1. CaRuAsF in P4/nmm: PET-MAD-S 1.6 (machine-learned potential) mean atomic volume 17 Å3/atom